[DFT (PBEsol)] Cu at the Σ3 (111)[1-10] symmetric tilt grain boundary in bcc W, 1.44 solute atoms/nm² (remark: the same calculation in r2SCAN missed its lab check): most negative segregation energy among the sites, from the most stable site in bulk W (negative = attractive) = -1.30 eV